Calculated properties

## amorphous HfO2 with 6.7 OH groups/nm², surface Hf atom (bonded to 6 O, and to F of the adsorbate; 3.1 Å below the adsorbate-free surface's top heavy atom) beside intact adsorbed SiF4, adsorbate coverage of 0.84 per nm²
r²SCAN on r²SCAN+rVV10 geometries results
remark: one small patch, and a learned potential made the glass
ground-state Bader charge of Hf: 2.70 e
q_Bader(Hf) with the core hole (hole charge included): 2.85 e